When the (010) monoclinic Cu2HgSiSeTe3 surface (#8) (t_film = 4.3 Å) is calculated with HSE06 (remark: doubtful: the cells may differ in a second way, such as a distortion that only some of them made, so their differences needn't come from the stated change), the surface formation energy is 0.28 J m⁻².
When hexagonal ScPd6Ge2 (#189) is calculated with PET-OMAD-S (machine-learned potential), the stiffness matrix element C44 is 64.07 GPa, the Poisson's ratio from the Hill-averaged bulk and shear moduli is 0.365, the polycrystalline longitudinal elastic wave velocity v_l is 4.612 km/s, the transverse elastic wave velocity in the polycrystal is 2.125 km/s and the Debye temperature derived from elastic moduli is 288.6 K.
We ran PBEsol on the (100) tetragonal CaRhGeSi2 surface (#107) (t_film = 4.2 Å) and found that its surface formation energy is 1.21 J m⁻².
We ran MACE-MPA-0 (machine-learned potential) on orthorhombic La3YPtCu3 (#25) and found that its incompressibility is 50 GPa.
We ran r²SCAN on Ti5Nb (Amm2) and found that its average volume per atom is 17.4 Å³ per atom.
We ran PBEsol on alpha-Ta2C (P-3m1) and found that its unit-cell edge length a is 3.094 Å and its cell length c is 4.924 Å. In the lab, Ta2C (P-3m1) shows a = 3.103, c = 4.938 Å (β, hexagonal).
When orthorhombic thallium manganese chloride (#62) is calculated with PBEsol, the computed band gap E_g is 1.59 eV.
When a K-on-Li substitution in tetragonal lithium peroxide (#136) (1 out of 16) is calculated with LAK (remark: doubtful: it includes the strain energy of another functional's geometry), the energy of substitution is 1.58 eV.
We ran sX-LDA on a (001) slab of InSn2 (thickness ≈ 7 Å, Sb substituted for the outermost Sn) (remark: doubtful) and found that its electronic DOS in a window of about ±0.2 eV centered on the Fermi energy is 0.564 states/eV per atom.
When the (110) monoclinic CaMgCu surface (#14) (t_film = 8.3 Å) is calculated with MS-PBEl, the electronic DOS in a window of about ±0.2 eV centered on the Fermi energy is 0.576 states/eV per atom.
We ran LDA on the neutral B self-interstitial in orthorhombic TiWB2 (#26) (periodic cell with 32 atoms) and found that its electronic DOS in a window of about ±0.4 eV centered on the Fermi energy is 0.237 states/eV per atom.
When the (11-20) surface of MgCN2 (R-3m) (4.9 Å film) is calculated with HSE06, the computed direct gap E_g,dir is 4.206 eV.